DFT results

We ran ωB97M-V/SMD//B3LYP-D4 with 12 explicit outer waters on the aqueous equilibrium [Ta(C6H4O2)(OH)3(H2O)] ⇌ [TaO(C6H4O2)(OH)2(H2O)]⁻ + H⁺ (ligand, in any protonation state: catecholate) (remark: this method missed its lab check; the method's mean absolute error on like measurements is 1.6 log units) and found that its −log₁₀ Ka (T = 25 °C) is 4.5 and its standard Gibbs free energy of reaction at 25 °C is 25.5 kJ mol⁻¹.
We ran r²SCAN + T-matrix and Boltzmann transport on Cl on Si's site in diamond cubic Si [Fd-3m] (charge +1, no free-carrier scattering) (remark: this method missed its lab check on dopants that give free carriers; rough, as it's largely extrapolated to long waves; rough, as its electronic state depends on the k-points; rough, as an atom is too loosely held to be harmonic; its structure depends on the supercell's size) and found that its lattice thermal conductivity at 300 K for a defect concentration of 1 × 10²¹ cm⁻³ is 19.1 W m-1 K-1.
We ran r²SCAN-D4/SMD//B3LYP-D4 with no outer waters on the aqueous conversion of [Bi(C2H5O7P2)(OH)(H2O)4]⁻ (distorted pentagonal bipyramidal, singlet, ligand bound by 2 phosphoryl O, protonated at alcohol O and phosphoryl O) to [Bi(C2H4O7P2)(H2O)2]⁻ (square pyramidal, singlet, ligand bound by 1 alcohol O and 2 phosphoryl O, protonated at phosphoryl O) (balanced by liquid water; ligand, in any protonation state: 1-hydroxyethane-1,1-diphosphonate) (remark: not checked against measurements) and found that its standard free energy change ΔG° at 25 °C is -13.8 kJ mol⁻¹.
We ran ωB97M-V//r²SCAN+rVV10 on tetrakis(dimethylamido)hafnium adsorbed on a full inhibitor layer of butylphosphonic acid (bound by BuPO3H2 + OH* → PC4H10O3* + H2O; 4.7 per nm²) on a-Ta2O5 (4.7 OH/nm²) (A = 1.27 nm² per cell) (remark: not checked against measurements; one patch of a glass that a learned potential made; the slab has a lower form) and found that its adsorption energy for molecular (undissociated) adsorption, negative if favourable is -0.83 eV.
When a C atom (in C2H6AlO3; bonded to 2 H, O and Al) of the adsorbed product of the step O-AlMe2* + O3 → O-AlMe(CH2-OOOH)* (earlier: AlMe3 monomer binds at O-H and loses Me as CH4) on α-cristobalite SiO2(101) with 4.9 single silanols per nm² (coverage 0.61 per nm²) is calculated with r²SCAN on r²SCAN+rVV10 geometries (remark: the product may have lower forms), the Bader atomic charge q(C) in the electronic ground state is -0.21 e, the q_Bader(C) with the core hole (hole charge included) is -0.82 e and the core-hole-induced increase in the adsorbate's Bader electron count (overestimates CT) is 0.10.
We ran RPBE//rev-vdW-DF2 on the (111) surface of Rh2Si [Pnma] (outer planes as cut: Rh/Rh/Rh/Rh at depths of 0.0/0.2/0.3/0.5 Å, axes: 5.5 × 3.9 × 7.4 Å) (remark: not checked against measurements) and found that its surface energy σ (at mid-range chemical potentials) is 2.1 J/m2.
We ran HSE06 on r²SCAN geometries on an O atom (bonded to 2 In, 1 Ga and 1 Zn; 3.06 Å from the defect) at interstitial H (charge -1; as a hydroxyl; nearest metals Ga at 2.4 Å, In at 2.5 Å, In at 2.6 Å, In at 2.8 Å and Ga at 3.0 Å) in amorphous InGaZnO4 of low density (4.75 g/cm³) (remark: such values missed their lab check; a learned potential made the glass; it may ionize in a larger cell; metals trap two of the electrons, and in HSE06 such forms are almost never as stable as charge +1) and found that its nuclear quadrupole coupling constant C_Q of ¹⁷O is 2.06 MHz.
When gaseous PF3 (name: phosphorus trifluoride) is calculated with ωB97X-D3(BJ), the P–F interatomic distance (central atom to ligand) is 1.576 Å and the F-P-F bond angle is 98 deg.
When a free-standing rock-salt (Fm-3m) MgO(100) slab with 8 cation layers (2×2 cell, with 1 × (3 O replaced by 2 N) on each face per 35 Å² cell) is calculated with LDA on r²SCAN+rVV10 geometries (remark: not checked against measurements), the surface energy σ (mean of both faces, relative to the crystal and free NH3 and H2O at 0 K) is 5.3 J/m2, the energy relative to the bulk rock salt (Fm-3m) phase and free NH3 and H2O at 0 K is 718.3 meV per cation, the reaction energy per 3 O replaced by 2 N in the bare film, consuming NH3 and releasing H2O (negative if favorable) is 8.881 eV and the abs(E_vac(top face) − E_vac(bottom face)) is 0.00 eV.
When Si-O bond breaking by H3PO4 in the water-solvated Si(CH3)3-OSiH3 cluster model of a low-permittivity organosilicate (1 M etchant, +3 explicit H2O, direct reaction, no adduct formed) is calculated with PBE0-D3(BJ)/SMD//B3LYP-D4 (remark: this method missed its lab check), the reactant-complex free energy at 25 °C, referenced to the free reactants is 21.9 kJ mol⁻¹, the ΔG(separated reactants → TS, 25 °C) for concerted Si–O bond formation and cleavage with 3 H transfers is 105.0 kJ mol⁻¹ and the relative Gibbs energy of the post-reaction complex (25 °C, separated reactants as zero) is 5.7 kJ mol⁻¹.
We ran rev-vdW-DF2 on AlF3/Rh(111) and found that its ΔE_ZPE,ads is 0.01 eV, its net charge of the adsorbed species by Bader analysis is -0.06 e, its work function shift on adsorption at 1 adsorbate per 1.01 nm² is 0.80 eV and its maximum harmonic vibrational wavenumber of the adsorbate is 829 cm-1.
We ran r²SCAN ΔSCF on r²SCAN+rVV10 geometries on a surface Ru atom (bonded to H, 6 Al and 4 Ru; level with the adsorbate-free surface's top heavy atom; one of 2 alike) beside reacted HI (split into I (on Ru) and H (on Ru)) on bare RuAl(110) (coverage 1.00 per nm²) (remark: its lab check passed, but had no case like this; other products may be lower) and found that its binding energy offset of the ruthenium 3d5/2 photoemission peak from the substrate's own peak is -0.05 eV, its Ru 3d5/2 BE shift from the substrate line (initial-state part only) is 0.06 eV and its final-state relaxation term in BE(Ru 3d5/2) − BE(substrate Ru 3d5/2) is -0.11 eV.
When an In atom (neighbours O at 2.02, 2.05, 2.07 and 2.08 Å; H at 2.25 Å; nearest metal Zn at 2.88 Å; 2.25 Å from the defect) at interstitial H (charge 0; as H on metal; nearest metals In at 2.2 Å, Ga at 2.7 Å, Ga at 2.9 Å, Zn at 3.0 Å and Zn at 3.0 Å) in amorphous In-Ga-Zn oxide (In:Ga:Zn = 1:3:2) is calculated with LAK on r²SCAN geometries (remark: a learned potential made the glass; the isotropic part lacks core polarization; this form is never the stable one in HSE06), the isotropic hyperfine parameter a for In-115 is -350 MHz, the smallest-magnitude eigenvalue of the In-115 hyperfine matrix is -335 MHz, the ¹¹⁵In hyperfine coupling tensor principal component (intermediate in magnitude) is -357 MHz and the largest-magnitude eigenvalue of the In-115 hyperfine matrix is -358 MHz.
When a vacancy of Ta in amorphous Ta39Al14N47 (mean over sites) is calculated with r2SCAN meta-GGA (remark: not checked against measurements; a learned potential made the glass; sites were chosen for an easy hop of the host's atom), the formation energy referenced to bulk Ta is 2.61 eV.
We ran r²SCAN-D4//ωB97X-D3(BJ) on gaseous C2F (name: fluoroethynyl radical) and found that its adiabatic ionization energy is 11.00 eV.
When the hydrogen interstitial complexed with a carbon vacancy in cubic diamond (C) (charge -1, spin 1, about C3v symmetry, nucleus: C with 1 H at 1.07 Å and 3 C at 1.51 Å, 2.73 Å from the atom with the most spin) is calculated with HSE06 hybrid DFT, the A(¹³C) principal value (smallest in magnitude) is -8.98 MHz, the principal ¹³C hyperfine coupling constant of intermediate magnitude is -9.43 MHz, the principal ¹³C hyperfine coupling constant of largest magnitude is -9.43 MHz and the part of the ¹³C hyperfine constant a_iso due to core-electron spin polarization is 0.34 MHz.
When the gas-phase dissociation HfEt(NMe2)2 → Hf(NMe2)2 + C2H5 is calculated with ωB97M-V//ωB97X-D3(BJ) (remark: not checked against measurements), the D_0 is 2.65 eV.
When the Σ57 (227)[1-10] symmetric tilt grain boundary in fcc Cu is calculated with PBEsol + Landauer transport (remark: the same calculation in r2SCAN missed its lab check; a lower structure may exist), the areal resistance is 0.0961 fΩ m², the average electron reflection coefficient is 9.85 % and the Landauer conductance per unit area is 1.025 ×10¹⁵ S/m².
We ran r2SCAN meta-GGA on Al [Fm-3m, #225] ([100] tensile deformation with full transverse and shear relaxation) and found that its frequency of the softest non-translational phonon mode in a small supercell under 15% tensile strain (negative values denote imaginary modes) is 1.65 THz and its frequency of the softest non-translational phonon mode in a small supercell under 17.5% tensile strain (negative values denote imaginary modes) is 0.34 THz.
We ran RPBE on TiN [Fm-3m, #225] ([111] tensile deformation with full transverse and shear relaxation) (remark: the same calculation in r2SCAN missed its lab check; in r2SCAN an instability sets in before the peak) and found that its theoretical tensile strength, taken at the first true-stress peak is 96.6 GPa.
When the reaction Al(CH3CH(CH2)CH3)(dmap)* → Al(dmap)* + CH3CH(CH2)CH3* on Al/Ni-terminated NiAl(110) (dmap: 1-dimethylamino-2-propoxide) is calculated with optB88-vdW//rev-vdW-DF2 (remark: this method puts whole depositions too far uphill), the reaction energy with each species adsorbed separately is 1.00 eV.
We ran r²SCAN+rVV10 on aluminum and tantalum co-doped HfO2, monoclinic P21/c polymorph, 6.25% and 6.25% of cation sites respectively (0% biaxial strain relative to the polar phase's (001) plane, lowest-energy orientation for this phase, one Hf28Al2Ta2O64 SQS cell) and found that its effective coordination number around Al is 5.3, its mean bond length of aluminum atoms is 1.948 Å, its effective coordination number around Hf is 6.7, its mean bond length of hafnium atoms is 2.123 Å, its effective coordination number around Ta is 6.6 and its mean bond length of tantalum atoms is 2.040 Å.
We ran rev-vdW-DF2 on chain-C6 adsorbed on Al-terminated γ-TiAl(110) (chain-C6: a chain of bare carbon atoms) and found that its net charge of the adsorbed species by Bader analysis is -5.83 e, its work function shift on adsorption at 1 adsorbate per 1.37 nm² is 0.02 eV and its maximum harmonic vibrational wavenumber of the adsorbate is 1361 cm-1.
We ran r²SCAN+rVV10 on layered hexagonal (held flat) GaN with Y on 8.33% of the cation sites (clamped to the wurtzite phase's (0001) plane at 0% biaxial strain, one quasi-random Ga44Y4N48 cell) and found that its average Bader charge of Ga is 1.68 e, its average Bader charge of Y is 2.00 e and its average Bader charge of N is -1.71 e.
We ran HSE06 + transition-state theory with r²SCAN prefactors on V_O in a-In-Ga-O (In:Ga = 1:2) (sample-averaged) (remark: a learned potential made the glass; not checked against measurements) and found that its effective activation energy of defect diffusion, charge state +2, 100 to 400 °C is 1.47 eV.
We ran r²SCAN-D4/SMD//B3LYP-D4 with no outer waters on the aqueous equilibrium [In(C3H4N2)(H2O)5]³⁺ + C3H4N2 ⇌ [In(C3H4N2)2(H2O)4]³⁺ + H2O (ligand, in any protonation state: imidazole) (remark: the same calculation in ωB97M-V/SMD missed its lab check; the method's mean absolute error on like measurements is 8.8 log units) and found that its log10 of the stability constant at 25 °C is 4.3.
When Ca5Si3 [I4/mcm, #140] (r2SCAN lattice parameters and atomic positions) is calculated with LAK (remark: the structure isn't fully relaxed; its Fermi surface is small, so slight doping could change this greatly), the ballistic conductance per unit area across the (001) plane is 0.0293 ×10¹⁵ S/m², the ballistic conductance per unit area across the (100) plane is 0.0320 ×10¹⁵ S/m², the ballistic conductance per unit area across the (110) plane is 0.0322 ×10¹⁵ S/m², the ballistic conductance per unit area across the (101) plane is 0.0320 ×10¹⁵ S/m² and the ballistic conductance per unit area across the (111) plane is 0.0322 ×10¹⁵ S/m².
When a C atom (bonded to H and 2 C; one of 2 alike) of intact adsorbed (benzene)(1,3-cyclohexadiene)ruthenium on p(2×1)-O/Mo(110) (0.5 ML, threefold hollow) (0.89 nm⁻² coverage) is calculated with PBEsol ΔSCF on r²SCAN+rVV10 geometries (remark: its lab check passed, but had no case like this; partly dissociated, with a bond stretched by over 18%; at best metastable, as a reacted form is lower), the Fermi-referenced C 1s XPS binding energy calibrated to a single measured peak is 283.89 eV.
We ran r²SCAN on r²SCAN+rVV10 geometries on the AlN(10-10) surface with every topmost Al capped by one NH2 and every topmost N by one H and found that its out-of-plane ε∞ in the middle of a thin slab is 4.1.
We ran scalar-relativistic r²SCAN on an isolated neutral Fe–Se atom pair (most stable electronic state found) and found that its ΔE from the lowest to the next-lowest electronic configuration found at R = 0.25 Å is 0.29 eV, its ΔE from the lowest to the next-lowest electronic configuration found at R = 0.3 Å is 0.03 eV, its ΔE from the lowest to the next-lowest electronic configuration found at R = 0.35 Å is 0.09 eV, its ΔE from the lowest to the next-lowest electronic configuration found at R = 0.4 Å is 0.15 eV, its ΔE from the lowest to the next-lowest electronic configuration found at R = 0.45 Å is 0.37 eV and its ΔE from the lowest to the next-lowest electronic configuration found at R = 0.5 Å is 0.08 eV.
We ran transition-state theory on rev-vdW-DF2//r²SCAN+rVV10 (no better than guessing on published processes) on the initial uptake of GeH4 with no inhibitor on bare Si(100), with buckled dimers (p(2×2)) versus amorphous Si2N2O with 1.7 NH2, 3.4 OH and 3.4 NH per nm² (precursor at 10 Pa) (remark: this method missed its lab check on sticking probabilities; first steps on ideal surfaces, not a film's selectivity; one patch of a glass that a learned potential made; the slab has a lower form; this approach missed its lab check on selectivity; uptake on bare Si may be too low) and found that its log10 of the uptake-rate selectivity for bare Si over Si2N2O at 400 °C is 10.0, its log10 of the uptake-rate selectivity for bare Si over Si2N2O at 500 °C is 8.7 and its log10 of the uptake-rate selectivity for bare Si over Si2N2O at 600 °C is 6.9.
We ran ωB97X-D3(BJ) on an intermediate of the gas-phase ligand exchange Cu(iPr-amd) + Al(CH3)2Cl → CuCl + Al(iPr-amd)(CH3)2 (singlet, with both the old and the new bonds; iPr-amd: N,N'-diisopropylacetamidinate) and found that its ΔS(298 K, 1 bar) relative to separated reactants is -218.3 J/(mol K) and its sum of Hirshfeld charges on the atoms of the first reactant is 0.29 e.